Simulation summary

## Bi2 Cs2 Rb2 Zn1 (R-3m), T/K = 300
r2SCAN+rVV10 results
a-axis κ_ph within one 100 nm crystallite: 0.39 W/(m·K)
b-axis κ_ph within one 100 nm crystallite: 0.39 W/(m·K)
lattice thermal conductivity along the c axis within a single 100 nm grain: 0.38 W/(m·K)

## MoTeSe (R3m), at 300 K
r2SCAN+rVV10 results
a-axis κ_ph within one 100 nm crystallite: 15 W/(m·K)
b-axis κ_ph within one 100 nm crystallite: 15 W/(m·K)
lattice thermal conductivity along the c axis within a single 100 nm grain: 0.89 W/(m·K)

## Ca1 O8 Te1 Zr2 (Cmmm), T/K = 300
DFT-r2SCAN results
a-axis κ_ph within one 100 nm crystallite: 7.9 W/(m·K)
b-axis κ_ph within one 100 nm crystallite: 6.1 W/(m·K)
lattice thermal conductivity along the c axis within a single 100 nm grain: 6.5 W/(m·K)

## Ca1 P1 Sb1 Sr1 Zn1 (Cmc21), T/K = 600
r2SCAN+rVV10 results
a-axis κ_ph within one 100 nm crystallite: 1.1 W/(m·K)
b-axis κ_ph within one 100 nm crystallite: 0.52 W/(m·K)
lattice thermal conductivity along the c axis within a single 100 nm grain: 0.63 W/(m·K)

## RbCuMnTe2 (I-4m2), at 300 K
r2SCAN+rVV10 results
a-axis κ_ph within one 100 nm crystallite: 1.1 W/(m·K)
b-axis κ_ph within one 100 nm crystallite: 1.1 W/(m·K)
lattice thermal conductivity along the c axis within a single 100 nm grain: 0.52 W/(m·K)

## Hf3 N2 O3 (Cm), T/K = 300
DFT-r2SCAN results
a-axis κ_ph within one 100 nm crystallite: 4.9 W/(m·K)
b-axis κ_ph within one 100 nm crystallite: 8.2 W/(m·K)
lattice thermal conductivity along the c axis within a single 100 nm grain: 8.0 W/(m·K)

## Ca1 Ge2 N4 Zn1 (I-4), T/K = 300
DFT-r2SCAN results
a-axis κ_ph within one 100 nm crystallite: 7.2 W/(m·K)
b-axis κ_ph within one 100 nm crystallite: 7.2 W/(m·K)
lattice thermal conductivity along the c axis within a single 100 nm grain: 6.2 W/(m·K)

## Ni1 O6 Si2 Sr1 (C2/c), T/K = 600
r2SCAN+U results
a-axis κ_ph within one 100 nm crystallite: 2.5 W/(m·K)
b-axis κ_ph within one 100 nm crystallite: 2.2 W/(m·K)
lattice thermal conductivity along the c axis within a single 100 nm grain: 3.8 W/(m·K)